Calculated properties

Compound; Space group; Functional; Bulk modulus [GPa]
Sr2SiO4; P21/m; PBEsol; 66
CuRuNbHf; Pmmm, #47; MACE-MPA-0 (machine-learned potential); 145
Ga4B3Sb7; R3m, #160; PET-OMAD-S (machine-learned potential); 64
In7As2Sb5; R3m, #160; r2SCAN; 46
Sn2TiS2Se4; C2/m, #12; rVV10; 36
KTlHfF6; P312; PET-MAD-S 1.6 (machine-learned potential); 23
Si2CGe; Fmm2, #42; PBEsol; 113
Au2Cu2Mo; P-3m1, #164; PBEsol; 182